CrSnO₂ (P6₃/mmc), up-down-up-down spin configuration
functional: PBEsol
nearest-neighbor distance averaged over all atoms: 2.080 angstrom

Nb₃Sb (Pm3̄n), ε = +2% along [001], all other strain components zero
functional: r2SCAN
nearest-neighbor distance averaged over all atoms: 2.725 angstrom
shortest Sb–neighbor distance in the first coordination shell: 2.953 angstrom
maximum distance from Sb to its first-shell neighbors: 2.995 angstrom

Bi₂WO₆ (Aea2), (001) in-plane biaxial strain of -4.5%, no out-of-plane cell relaxation
functional: HSE06
nearest-neighbor distance averaged over all atoms: 1.968 angstrom
shortest O–neighbor distance in the first coordination shell: 1.784 angstrom
maximum distance from O to its first-shell neighbors: 2.772 angstrom

Ti₄SnS₁₀ (C2/m), constrained to the Hf₄SnS₁₀ lattice
functional: r²SCAN+D3(BJ)
nearest-neighbor distance averaged over all atoms: 2.428 angstrom
mean bond length between the Ti site and its 6 nearest neighbours: 2.472 angstrom

Ti₂Ir₂Co₂CdGa (P4̄m2), constrained to the Ti₂Ir₂Co₂ZnGa lattice
functional: r2SCAN
nearest-neighbor distance averaged over all atoms: 2.567 angstrom
mean bond length between the Cd site and its 8 nearest neighbours: 2.631 angstrom

BaPd2Zn5 (Immm), on the lattice of BaPd2Al5
functional: r2SCAN
nearest-neighbor distance averaged over all atoms: 2.636 angstrom
average distance from the Zn site to the atoms in its nearest-neighbour shell: 2.831 angstrom

FeBiTe (P2₁/c), constrained to the FeSbTe lattice
functional: HSE06
nearest-neighbor distance averaged over all atoms: 2.493 angstrom
mean bond length between the Bi site and its 4 nearest neighbours: 2.701 angstrom

Ba₂TiSTe₂Se (Immm), constrained to the Ba₂ZrSTe₂Se lattice
functional: r2SCAN
nearest-neighbor distance averaged over all atoms: 2.879 angstrom
mean bond length between the Ti site and its 6 nearest neighbours: 2.662 angstrom

Hf2InC MAX phase (P63/mmc), -3% uniaxial strain along [1-100], other dimensions held
functional: r2SCAN
nearest-neighbor distance averaged over all atoms: 2.445 angstrom
shortest C–neighbor distance in the first coordination shell: 2.224 angstrom
maximum distance from C to its first-shell neighbors: 2.254 angstrom

Na₂Ta₂Se₃S (P3m1), (0001) in-plane biaxial strain of +2%, no out-of-plane cell relaxation
functional: HSE06
nearest-neighbor distance averaged over all atoms: 2.667 angstrom
shortest Se–neighbor distance in the first coordination shell: 2.616 angstrom
maximum distance from Se to its first-shell neighbors: 2.966 angstrom

Zr₃TaAu₈ (Immm), constrained to the TaNb₃Au₈ lattice
functional: r2SCAN
nearest-neighbor distance averaged over all atoms: 2.695 angstrom
mean bond length between the Zr site and its 14 nearest neighbours: 2.985 angstrom

YAuPb (P63/mmc), on the lattice of YCuPb
functional: r2SCAN
nearest-neighbor distance averaged over all atoms: 2.831 angstrom
mean bond length between the Au site and its 3 nearest neighbours: 2.627 angstrom